DFT-PBEsol predicts that the Ti adatom on Al-terminated D022 Al3Ti(001) (ideal cut, lowest-energy termination) (remark: not checked against measurements; its lowest form is Ti on Al's site plus Al adatom; uses lower magnetic states in which it wasn't relaxed) has an effective formation energy at 300 °C relative to the stoichiometric bulk crystal of 1.85 eV.
PBEsol ΔSCF on r²SCAN+rVV10 geometries gives a C atom (bonded to O and 2 C, and to O of the surface) of intact adsorbed acetone on amorphous HfO2 with 6.7 OH groups/nm² (coverage = 0.84/nm2) (remark: not checked against measurements; one small patch, and a learned potential made the glass; a bond of the surface opens) a core-level C 1s binding-energy shift (relative to C bonded to O and 2 C in gaseous acetone) of -1.18 eV.